{"compound": "rutile SnO2", "space_group": "P42/mnm", "system": "+4.5% biaxial strain in the (001) plane, other dimensions held", "method": "rigid-ion Morse (force field)", "strain-induced change in total energy [meV/atom]": 64.36, "mean biaxial stress (tension positive) [GPa]": 16.88}
{"compound": "Cu1 S2 Sc1", "space_group": "P3m1, no. 156", "method": "PBEsol", "enthalpy of formation [eV/atom]": -1.35}